According to one-shot HSE06 on r2SCAN+rVV10 orbitals and geometries, an unsupported 6-cation-layer Hf₀.₅Zr₀.₅O₂ (001) slab cleaved from the tetragonal P42/nmc phase (clean film at a biaxial strain of +1.5%, Hf planes alternating with Zr planes, indexed to a 3.6 × 3.6 × 5.2 Å bulk cell) (remark: not checked against measurements; it may have no barrier to the lower form; only metastable) has a surface energy per unit area (mean of both faces, relative to the equally strained crystal) of 1.18 J m⁻² and an E_rel (ref. bulk m-phase, P21/c, at zero strain) of 481.0 meV per cation. At the HSE06 on r2SCAN+rVV10 geometries level, a free-standing (010) slab of polar orthorhombic (Pca21) HfO₂ with 6 cation layers (polar direction c, strained -1.5% along both in-plane directions, no surface passivation) (remark: not checked against measurements; it may have no barrier to the lower form; only metastable) shows a surface energy per unit area (mean of both faces, relative to the equally strained crystal) of 1.97 J m⁻², an E_rel (ref. bulk m-phase, P21/c, at zero strain) of 617.9 meV per cation and an absolute value of the vacuum-level discontinuity across the film of 0.00 eV.